Calculated properties

Within PBE0-D4//rev-vdW-DF2, the sublimation Ga2(C12H26N2O2)2(Me)2(s) → Ga2(C12H26N2O2)2(Me)2(g) (C12H26N2O2 has SMILES CN(C)CCN(CC(C)(C)[O-])CC(C)(C)[O-]) (molecular crystal, SG P21/c, 2 f.u./primitive cell, hypothetical packing modeled on the Al analog) (remark: the same calculation in rev-vdW-DF2 missed its lab check on differences between like compounds) is found to have an electronic sublimation energy (no vibrational corrections) of 150.7 kJ mol⁻¹, an estimated sublimation enthalpy ΔH_sub at 298 K (static ΔE_sub − 2RT) of 145.8 kJ mol⁻¹ and a D4 vdW part of the vibrationless sublimation energy of 167.2 kJ mol⁻¹.
interstitial H near the interface of amorphous HfO2 on amorphous SiO2 (4.0 Å into the amorphous HfO2 from interface 1, bonded to 1 O at charge +2, bonded to 3 Hf at charge -1, Fermi level at the VBM of amorphous HfO2, against H2 molecules) was studied in HISS (remark: one site in one model; the H stays a proton, with its electrons on the stack's own atoms; not checked against measurements), where its formation energy of the 0 charge state equals 2.47 eV.
the Si-Si cleavage reaction between F⁻(aq) and the Si(OH)3-SiF3 cluster model of silicon (3 additional explicit water molecules, 1 M etchant, associative mechanism) was studied in ωB97M-V/C-PCM//B3LYP-D4 (remark: this method missed its lab check), where its Gibbs free energy of the reactant complex relative to the separated reactants at 25 °C equals -5.1 kJ mol⁻¹, its free energy of the Si–F bond-forming transition state TS1 relative to the isolated reactants at 25 °C equals 16.9 kJ mol⁻¹, its G(first intermediate, adduct) − G(separated reactants) at 25 °C equals -23.8 kJ mol⁻¹, its G_rel of the second TS (Si–Si bond rupture, 25 °C, zero at the isolated reactants) equals -6.8 kJ mol⁻¹, its relative free energy of the bond-cleaved second intermediate bearing a new group on its center (25 °C, sum of isolated reactants set to zero) equals -41.2 kJ mol⁻¹ and its relative Gibbs energy of TS3 at 25 °C (Si-O bond formation and H transfer, separated reactants = 0) equals -29.4 kJ mol⁻¹.
A substitutional Mg impurity at the Al site in ordered In0.5Al0.5P (P-4m2) was studied in DD-RSH-CAM (remark: this method missed its lab check), where its highest thermodynamically stable charge state equals 0.00 e and its lowest stable charge state equals -1 e.
RuCl4 on Ru(0001) with 9.8 preadsorbed O atoms per nm² (A = 1.02 nm²) was studied in optB88-vdW//rev-vdW-DF2 (remark: the same calculation in rev-vdW-DF2 missed its lab check on clean surfaces), where its adsorption energy E_ads (negative = bound) equals -2.53 eV.
Within binary-encounter-Bethe (BEB) theory on G0W0 levels//ωB97X-D3(BJ), gaseous BOCl (name: chlorooxoboron) (remark: not checked against measurements) is found to have an electron energy at the peak of the ionisation cross section of 82 eV.
An added N atom (bonded to 1 Si at 1.70 Å, 2 Zn at 1.93 to 2.10 Å and 1 In at 2.12 Å; 0.3 Å into the amorphous InGaZnO4 from the interface) at an O vacancy with 2 N in place of 2 O beside it (charge +5; spin moment 1 μB; 1.4 Å into the amorphous InGaZnO4 from the interface) in a stack of amorphous SiO2/amorphous InGaZnO4 heterostructure was studied in HSE06 ΔSCF (remark: atoms' shifts narrowly missed their lab check; one small model of the interface; the mean of any spin-split line; includes a wider rearrangement of the stack; an unsure alignment; atoms move off their sites; the defect has rebonded away from its first site), where its XPS binding energy of N 1s from the valence-band edge of amorphous InGaZnO4, with single-line calibration to experiment equals 394.27 eV.
a single Hf adatom on the Rh(100) surface was studied in r²SCAN+rVV10 (remark: this method missed its lab check on metal adatoms; the program warned about an electronic state), where its adsorption energy referenced to the isolated gas-phase atom (negative if bound) equals -8.511 eV.
Within PBEsol on HSE06 geometries, a substitutional Mg impurity at the Si site in β-carborundum (3C polytype, charge +1, spin 3/2, about Td symmetry, nucleus: Si with 4 C at 1.86 to 1.89 Å, 1.86 Å from the atom with the most spin, mean of 12 alike) is found to have a spin density integrated over the atom's Voronoi cell of 0.009 electrons.
Within LDA on r²SCAN+rVV10 geometries, a free-standing (001) slab of antipolar orthorhombic (Pbca) ZrO2 with 6 cation layers (10.1 × 5.3 × 5.1 Å cell setting, adsorbate-free, 2 Zr-site Y dopant(s) and 1 vacant O site(s) per 53 Å² cell, dopants at mid-thickness) (remark: not checked against measurements; the doped film is only metastable; includes a rearrangement of a face) is found to have a solution energy with chemical potentials set by bixbyite-type Y2O3 and m-ZrO2 of 0.315 eV per Y and a magnitude of the doping-induced change in the vacuum-level step of 0.39 eV.
Within HSE06 on r²SCAN geometries, an O atom (bonded to 3 Zn; 2.83 Å from the defect) at interstitial H (charge -1; as a hydroxyl; nearest metals Zn at 2.4 Å, Zn at 2.4 Å, In at 2.6 Å, Zn at 2.7 Å and In at 2.9 Å) in amorphous In-Zn oxide (In:Zn = 1:5) (remark: such values missed their lab check; a learned potential made the glass; it may ionize in a larger cell; metals trap two of the electrons, and in HSE06 such forms are almost never as stable as charge +1) is found to have a ¹⁷O QCC (C_Q) of 4.24 MHz.
Within B2GP-PLYP-D3(BJ)//ωB97X-D3(BJ), the gas-phase dissociative ionization e⁻ + Pt(C2Me2)(CO)2 → Pt(C2Me2)(CO)⁺ + CO + 2 e⁻ (C2Me2: 2-butyne) (remark: not checked against measurements) is found to have a thermodynamic threshold energy at 0 K of 9.58 eV.
Within LAK on r²SCAN geometries, a Ga atom (bonded to 5 O at 1.81 to 2.20 Å) in amorphous InGaZnO_x (In/Ga/Zn molar ratio 5/1/3) (defect-free, melt-quenched sample 6) (remark: such values missed their lab check; a learned potential made the glass; the sign means little, as η is near 1) is found to have a ⁷¹Ga quadrupolar coupling constant C_Q of -22.9 MHz.
the conversion of adsorbed Ti(CH3)Cl3 and adsorbed AlH2 into adsorbed Ti(CH3)Cl2 and adsorbed AlH2Cl on Al-terminated Al3Ti(110) was studied in optB88-vdW//rev-vdW-DF2 (remark: the same calculation in rev-vdW-DF2 missed its lab check), where its barrier height from the separately adsorbed reactants equals 0.36 eV.
Within RPBE ΔSCF on r²SCAN+rVV10 geometries, an O atom (in H2O; bonded to 2 H, and to Al of the surface) of reacted H2O2 (split into H2O (on Al) and O (on Al)) on bare Al(111) (coverage 0.91 per nm²) (remark: its lab check passed, but had no case like this; other products may be lower) is found to have a BE(O 1s) relative to the Fermi edge with single-line experimental calibration of 534.52 eV.
Within r²SCAN on HSE06 geometries, Se on Si's site next to Zn on Si's site in diamond cubic Si (Fd-3m) (charge +1, spin 1/2, about Cs symmetry, nucleus: Se with 3 Si at 2.44 to 2.45 Å and 1 Zn at 2.62 Å, part of the defect, 3.99 Å from the atom with the most spin) (remark: probably depends on the cell's size; the isotropic part lacks core polarization; in a test radical the isotropic part was over 25% off the all-electron value) is found to have a selenium-77 isotropic hfcc of -4.09 MHz and an anisotropic ⁷⁷Se hyperfine coupling constant b (A∥ = a + 2b) of 3.00 MHz.
Within r²SCAN ΔSCF, an O atom (of a hydroxyl; neighbours Ga at 1.89 Å (which has 4 O), Zn at 2.15 Å (4 O), Zn at 2.15 Å (5 O); H at 0.977 Å; 0.98 Å from the defect) at interstitial H (charge +1; as a hydroxyl; nearest metals Ga at 2.3 Å, Zn at 2.6 Å, Zn at 2.6 Å, Ga at 3.1 Å and Zn at 3.1 Å) in amorphous gallium-zinc oxide (2:1 Ga:Zn) (remark: a learned potential made the glass; without the cell's charged background, about 0.2 eV higher per unit of positive charge) is found to have an oxygen 1s core-level binding energy minus its mean value in the film without defects of 1.80 eV.
Within r²SCAN-D4/SMD//B3LYP-D4, aqueous silicon–hydrogen bond oxidation in the SiH(SiH3)2–H cluster model of Si with HOCl as the oxidizer (extra explicit H2O: 3, etchant: 1 mol/L, mechanism: one-step oxidation) (remark: this method missed its lab check; only the oxidant's O transfer was searched, and its Cl transfer may be much faster) is found to have a log₁₀(k_TST/s⁻¹) per bond (25 °C, [etchant] = 1 M) of -1.4.
Within rev-vdW-DF2, the band of the Hf-Cl stretch of Cl bonded to Hf (one mode per cell) at the reacting site after the step O-H* + HfCl4 → O-HfCl3* + HCl on amorphous Al2O3 surface with 7.2 OH groups per nm² (simulation cell of 1.1 nm²) (remark: such values missed their lab check in r2SCAN+rVV10; one small patch, and a learned potential made the glass; other bonds also changed, which the equation doesn't show; the product may have lower forms; less sure, as it couples to atoms that were held) is found to have a band position (harmonic approximation) of 346 1/cm.
An O atom (bonded to 3 In; 3.98 Å from the defect) at an O vacancy holding one H (charge -1; as H on metal; the missing O was bonded to 4 In; nearest metals In at 1.9 Å, In at 2.2 Å, In at 2.4 Å, In at 2.4 Å and In at 3.4 Å) in amorphous In2O3 was studied in HSE06 on r²SCAN geometries (remark: such values missed their lab check; a learned potential made the glass; it may ionize in a larger cell; metals trap two of the electrons, and in HSE06 such forms are almost never as stable as charge +1; includes a lasting rearrangement of the glass), where its ¹⁷O QCC (C_Q) equals 5.38 MHz.
The Pt interstitial in gallium mononitride (charge +1, spin 1/2, about C1 symmetry, nucleus: Ga with 4 N at 1.90 to 1.95 Å, 3.63 Å from the atom with the most spin) was studied in PBEsol on HSE06 geometries (remark: the isotropic part lacks core polarization), where its A_iso(⁶⁹Ga) equals -11.9 MHz and its ⁶⁹Ga anisotropic hyperfine parameter b (A∥ = a + 2b) equals 1.43 MHz.
A Zr atom (bonded to 3 N and 5 C, and to F of the surface) of intact adsorbed ZrCp(NMe2)3 on fluorinated monoclinic HfO2(-111) with a surface F density of 18.3 × 10¹⁴ cm⁻² (adsorbed at a surface density of 0.76 × 10¹⁴ per cm²) was studied in HSE06 ΔSCF on r²SCAN+rVV10 geometries (remark: its lab check passed, but had no case like this; the surface is metastable, as it has a lower form; partly dissociated, with a bond stretched by over 18%; its calibration, in a metal, may not carry over; a bond of the surface opens; less sure for a transition metal in a compound), where its binding energy E_b of the zirconium 3d5/2 level with respect to the vacuum level of the surface without adsorbates (calibrated to one measured line) equals 187.44 eV.
antipolar orthorhombic (Pbca) ZrO2 with Na on 6.25% of the cation sites and compensating vacancies on 4.69% of the O sites (stress-free, one quasi-random Zr30Na2O61 cell) was studied in LDA (remark: not checked against measurements), where its min(a_pc, b_pc, c_pc) equals 4.982 Å, its b_pc (a_pc ≤ b_pc ≤ c_pc) equals 5.081 Å and its maximum pseudocubic lattice parameter equals 5.200 Å.
Within HSE06, a substitutional Ba impurity at the Al site in ordered AlSb0.75As0.25 (P-43m) (atomically ordered alloy) (remark: a charge may not be stable; a further charge may be stable; not checked against measurements) is found to have a highest thermodynamically stable charge state of 1 e.